Computed values

[r2SCAN+rVV10] Bi3O2S2Cl (I4mm): V/N = 20.9 Å³/atom
[r2SCAN meta-GGA] Cr2H5Mn3(105) slab (I4/mmm): γ_surf = 1.41 J m-2
[r2SCAN meta-GGA] Ge2Ni (Fm-3m), no spin: mass per unit volume = 7.39 g/cc, cohesive energy Ec = 4.25 eV atom⁻¹, density of states at the Fermi level = 0.338 per eV per atom
[r2SCAN meta-GGA] N4Ta3Ti (Pm-3m): calculated band gap = 0.00 eV
[r2SCAN+U] 2H-CuO2Y (P63/mmc): calculated band gap = 3.29 eV; vs lab value: CuO2Y (phase not stated): optical gap = 3.5 eV
[r2SCAN meta-GGA] C2HfN2Sr2V (P63/mmc): mass per unit volume = 6.83 g/cc, energy relative to competing phases = 185 meV per atom, cohesive energy Ec = 5.77 eV atom⁻¹, density of states at the Fermi level = 0.15 per eV per atom
[r2SCAN+rVV10] F2SSn (P1): V/N = 20.5 Å³/atom
[r2SCAN meta-GGA] MnCoAl2 (P42/mmc): total magnetic moment per atom = 0.48 μB/atom
[r2SCAN+U] BMnO4Sb(100) slab (Pnma): γ_surf = 0.61 J m-2
[HSE06 hybrid DFT] H6NaO6Ru (R-3): calculated band gap = 2.50 eV
[r2SCAN meta-GGA] Al2IrO5 (C2/m): maximum on-site magnetic moment = 0.41 μ_B, magnetization = 0.00 T, energy gain of the FM state over the most stable alternative spin configuration = -38 meV per magnetic atom
[r2SCAN meta-GGA] BaFP (P2221): total magnetic moment per atom = 0.00 μB/atom